Computed values

Q: What does PBEsol ΔSCF on r²SCAN+rVV10 geometries give for a surface Co atom (bonded to 9 Co, and to 2 C of the adsorbate; 0.2 Å above the adsorbate-free surface's top heavy atom) beside intact adsorbed Mo(C6H6)2 on bare Co(0001) (coverage 1.19 per nm²) (remark: its lab check passed, but had no case like this; partly dissociated, with a bond stretched by over 18%; its calibration, in a metal, may not carry over; about the mean of a spin-split line)?
A: The E_B(Co 2p3/2) (E_F = 0, calibrated to one experimental line) is 778.18 eV.

Q: What does PBEsol ΔSCF on r²SCAN+rVV10 geometries give for a surface Co atom (bonded to 7 Si, and to Ru of the adsorbate; 0.7 Å below the adsorbate-free surface's top heavy atom) beside intact adsorbed RuO4 on uncovered (111) face of CoSi2 with a terminal silicon–cobalt–silicon trilayer (at a coverage of 0.91/nm²) (remark: its lab check passed, but had no case like this; partly dissociated, with a bond stretched by over 18%; may be in another magnetic state; its calibration, in a metal, may not carry over; at best metastable, as a reacted form is lower; a bond of the surface opens)?
A: The E_B(Co 2p3/2) (E_F = 0, calibrated to one experimental line) is 778.45 eV.